First-principles data

r²SCAN gives AsB in F-43m, #216 (relaxed (111)[11-2] shear, constant hydrostatic P = 4 GPa, stress and strain measured from the pressurized state) a distance between the B-As neighbours that the load stretches most (at 17.5% shear strain) of 2.086 Å, a distance between the B-As neighbours that the load stretches most (at 21% shear strain) of 2.097 Å, a distance between the B-As neighbours that the load stretches most (at 24.5% shear strain) of 2.110 Å, a distance between the B-As neighbours that the load stretches most (at 28% shear strain) of 2.123 Å, a distance between the B-As neighbours that the load stretches most (at 31.5% shear strain) of 2.138 Å and a distance between the B-As neighbours that the load stretches most (at 35% shear strain) of 2.153 Å.